Crystal & Symmetry & Case & Functional & Remark & Result \\
\hline
reaction MoO2Cl2* + Si* → MoO2Cl* + SiCl* on Si-terminated tetragonal MoSi2(112) precovered with 16.9 Si per nm² & - & cell cross-section 1.24 nm^2 & r2SCAN+rVV10//rev-vdW-DF2 & the same calculation in rev-vdW-DF2 missed its lab check on clean surfaces' barriers; the surface itself rearranges; the layer rearranges into a lower form than its reference; the layer has a lower arrangement that the search missed; the barrier may be too low, as DFT didn't follow the whole path; DFT didn't follow the whole path & activation barrier from the separately adsorbed reactants 0.04 eV \\
InGaZnO$_{4}$ quenched into the amorphous state at 270 K ps⁻¹ & - & O atom (bonded to 2 Ga and 1 Zn; 2.39 Å from the defect) at an O vacancy (charge +2; the missing O was bonded to 2 In and 2 Zn; nearest metals In at 2.4 Å, Zn at 2.4 Å, In at 2.4 Å, Zn at 2.5 Å and Zn at 3.2 Å) & r2SCAN & such values missed their lab check; a learned potential made the glass & quadrupole coupling C_Q of ¹⁷O 4.55 MHz; field-gradient asymmetry η 0.18 \\
LaRh$_{3}$Si$_{2}$ & Imma & r2SCAN-optimized geometry with lattice parameters c < a < b & r2SCAN with spin–orbit coupling + Boltzmann transport with a constant mean free path & the same calculation in r2SCAN missed its lab check; so anisotropic that a polycrystal's value can lie far from the mean & apparent carrier density from the size of the mean Hall coefficient at 295 K 0.300 ×10²² cm⁻³; Hall mobility at 295 K per nm of mean free path 5.26 cm²/(V s) \\
surface Si vacancy on Ir/Si-terminated IrSi(010) (MnP structure) & - & non-reconstructed surface & RPBE & not checked against measurements; the perfect crystal would probably distort at 0 K; this ideal face wouldn't be stable in equilibrium; the crystal distorts easily, so it may depend on the cell; may not be converged with the cell's size & effective formation energy (against the bulk, stoichiometric crystal at 300 °C) 0.41 eV \\
gaseous C2F3Cl⁺ & - & doublet, cation of: chlorotrifluoroethylene & ωB97X-D3(BJ) & - & shortest C-F bond length 1.265 Å; longest C-F bond length 1.284 Å; C-C distance 1.415 Å; C-Cl bond length 1.634 Å \\
gaseous InBr3(NHMe2)⁻ & - & doublet, anion of: tribromo(dimethylamine)indium & ωB97X-D3(BJ) & - & highest Hirshfeld spin population on one Br atom 0.17; Hirshfeld spin population on the dimethylamine ligand 0.01 \\
SiCl4 adsorbed on chlorinated monoclinic HfO2(-111), with 2.3 terminal Cl and 6.9 bridging Cl per nm² & - & coverage 0.76 per nm², intact & r2SCAN+rVV10 & - & net Bader charge on the adsorbate 0.01 e; vacuum level shift on adsorption -0.06 eV \\
dissociation of adsorbed BF into adsorbed B and F on Mo(321) & - & - & r2SCAN+rVV10//rev-vdW-DF2 & the same calculation in rev-vdW-DF2 missed its lab check & activation barrier from the adsorbed reactant 0.58 eV \\
NiSi & Pnma & Sn migration by the interstitial mechanism, axes b < a < c & optB86b-vdW on r2SCAN geometries & not checked against measurements & migration barrier (along [010]) 1.65 eV; migration barrier (in all three dimensions) 2.12 eV; solution energy at the highest saddle (against bulk Sn) 5.86 eV \\
Si dangling bond back-bonded to three N atoms near the interface of Si$_{3}$N$_{4}$ on the polar faces of Al$_{0.25}$Ga$_{0.75}$N & - & 1.0 Å into the amorphous Si3N4 from interface 2, the N face, (000-1), of Al0.25Ga0.75N against Si3N4, total charge 0, reaction: Si• + H2 → Si-H + H & r2SCAN & one path at one site in one model; not checked against measurements & forward barrier 0.57 eV \\
InAs:Si (F-43m, [Si] = 1.1×10²¹ cm⁻³, 6.25% of the In sublattice) & - & periodic dopant array, charge state q = 0, cell fixed to the undoped r2SCAN+rVV10 lattice, no SOC & LAK on r2SCAN geometries & not checked against measurements; the sampled k-points may miss some valleys & Fermi level above the conduction band edge 1.280 eV \\
TiC(001)/P4mm-KNbO$_{3}$(001)/TiC(001) capacitor under short-circuit boundary conditions & - & 16 cation planes thick, ending in NbO2 below and KO above, rock-salt TiC strained to fit the film, abrupt single-domain model & PBEsol on r2SCAN+rVV10 geometries & not checked against measurements; the electrode is strained by up to 8.1% & energy difference between the polarities (polarized up minus down) 0.02 J/m² \\
aqueous [Hg(C3H3O4)(OH)(H2O)2] & - & distorted seesaw, singlet, ligand bound by 1 carboxyl O, protonated at carboxyl O; ligand, in any protonation state: malonate & ωB97M-V/SMD//B3LYP-D4 with no outer waters & - & intrinsic atomic orbital charge on Hg 1.36 e; intrinsic atomic orbital charge on the malonate ligand -0.70 e; intrinsic atomic orbital charge on the hydroxide ligand -0.65 e; mean intrinsic atomic orbital charge per water ligand -0.01 e; intrinsic atomic orbital charge on the most positive H 0.434 e \\
amorphous Si$_{3}$N$_{4}$ with surface densities of 4.3 NH$_{2}$ and 4.3 NH per nm² & - & tricarbonyl(trimethylenemethane)ruthenium adsorbed on a full inhibitor layer of benzotriazole (bound by benzotriazole + NH2* → C6H4N3* + NH3; 3.4 per nm²), less one molecule per cell,, simulation cell cross-section 1.16 nm² & transition-state theory on ωB97M-V//r2SCAN+rVV10 & not checked against measurements; one patch of a glass that a learned potential made; the slab has a lower form; with estimated vibrations & Arrhenius activation energy of molecular desorption (250 °C) 0.71 eV; log10 of the rate constant of molecular desorption in s⁻¹ (150 °C) 9.1; log10 of the rate constant of molecular desorption in s⁻¹ (250 °C) 10.7; log10 of the rate constant of molecular desorption in s⁻¹ (350 °C) 11.8 \\
two-atom system of uncharged Be and Ba in free space & - & interaction energy as a fraction of the bare internuclear repulsion, lowest state identified & scalar-relativistic r2SCAN & not checked against measurements & screening function (0.125 Å apart) 0.393; screening function (0.15 Å apart) 0.345; screening function (0.2 Å apart) 0.269; screening function (0.25 Å apart) 0.210; screening function (0.3 Å apart) 0.167; screening function (0.35 Å apart) 0.135 \\
tungsten carbide & P-6m2 & molybdenum diffusion by exchange with a vacancy, substitutional on the W site, paired with V_W & optB86b-vdW on r2SCAN geometries & not checked against measurements & solute-vacancy binding energy (positive if they attract) 0.04 eV \\
SiCl$_{3}$ adsorbate on Rh(111) & - & - & r2SCAN+rVV10//rev-vdW-DF2 & the same calculation in rev-vdW-DF2 missed its lab check; the slab's lower magnetic state isn't used & formation energy (against HCl(g), SiH4(g) and H2(g)) -4.64 eV \\
the reaction CH3OH* → CH3* + OH* on Ru(0001) precovered with 1.3 (EtCp) per nm² & - & 1.59 nm² cell & r2SCAN+rVV10//rev-vdW-DF2 & not checked against measurements & reaction energy (each species adsorbed separately) -1.01 eV \\
Cu (111), bare & - & trichloro(cyclopentadienyl)hafnium adsorbed on a full inhibitor layer of acetylacetone (enol) (bound by Hacac → C5H7O2* + ½ H2; 2.7 per nm²), simulation cell cross-section 1.48 nm² & r2SCAN+rVV10 & not checked against measurements; it binds more strongly between the inhibitors; the inhibitors move aside, over an unknown barrier & molecular adsorption energy (negative if bound) -0.93 eV \\
Os & P63/mmc & free-standing 2.38 nm thick (0001) film, 11 atomic layers & PBEsol + non-self-consistent spin-orbit coupling on rescaled r2SCAN geometries & - & density of states at the Fermi level 0.686 states/(eV atom) \\
disordered RuO2 layer on Ru(0001), with 3.8 OH per nm² (a model of ruthenium's native oxide) & - & butanethiol adsorbed, 1.57 nm² cell & rev-vdW-DF2//r2SCAN+rVV10 & not checked against measurements; its electronic state is in doubt; one patch of a glass that a learned potential made & molecular adsorption energy (negative if bound) -1.49 eV \\
alpha-alumina & R-3c & substitutional phosphorus on the aluminum site, q = +2, defect density 1×10²⁰ cm⁻³, without phonon-carrier scattering, orientational average & PBEsol (partly with r2SCAN force constants) + T-matrix and Boltzmann transport & the same calculation in r2SCAN missed its lab check on dopants that give free carriers; the defect's scattering is probably a little low & reduction of the lattice thermal conductivity at 300 K 10 %; added thermal resistivity at 300 K 3.2 m K/kW \\
dissociation of adsorbed cyclo[CH$_{2}$CH$_{2}$CHCHCH] into adsorbed CpH and H on the Al/Ir-terminated IrAl(110) surface & - & - & harmonic transition-state theory on RPBE//rev-vdW-DF2 & - & log10 of the forward rate constant in s⁻¹ (200 °C) 8.1; log10 of the forward rate constant in s⁻¹ (300 °C) 9.1; log10 of the forward rate constant in s⁻¹ (400 °C) 9.8; log10 of the backward rate constant in s⁻¹ (300 °C, per site at unit coverages) 3.8 \\
non-crystalline In-Ga oxide of metal composition In:Ga = 3:1 & - & Ga atom (bonded to 5 O; 3.76 Å from the defect) at interstitial H (charge +1; as a hydroxyl; nearest metals In at 2.8 Å, Ga at 2.9 Å, In at 2.9 Å, In at 3.1 Å and In at 3.1 Å) & HSE06 on r2SCAN geometries & such values missed their lab check; a learned potential made the glass; includes a lasting rearrangement of the glass & quadrupole coupling C_Q of ⁷¹Ga -12.6 MHz \\